## surface reaction Zn(C2H5)2_ads → Zn(C2H5)_ads + C2H5_ads on Mo(110) with an I precoverage of 5.3 × 10¹⁴ atoms/cm², 1.12 nm² cell
harmonic transition-state theory on r²SCAN+rVV10//rev-vdW-DF2 results
remark: the same calculation in rev-vdW-DF2 missed its lab check on clean surfaces' barriers; may be too fast, as any rise to the separated fragments isn't counted
log₁₀ of the forward rate constant kf (s⁻¹) at 200 °C: 10.7
log₁₀ of the forward rate constant kf (s⁻¹) at 300 °C: 11.0
log₁₀ of the forward rate constant kf (s⁻¹) at 400 °C: 11.2
log₁₀ of the reaction probability per gas-surface collision at 300 °C, without blocking by the layer: 0.0

## dissociation of adsorbed SiH3SiH2 into adsorbed SiH3 and SiH2 on the Si-terminated Mo3Si(110) surface precovered with 14.8 silicon atoms per nm², 1.35 nm² cell
harmonic transition-state theory on RPBE//rev-vdW-DF2 results
remark: the layer has a lower arrangement that the search missed
log₁₀ of the forward rate constant kf (s⁻¹) at 200 °C: 2.1
log₁₀ of the forward rate constant kf (s⁻¹) at 300 °C: 3.9
log₁₀ of the forward rate constant kf (s⁻¹) at 400 °C: 5.1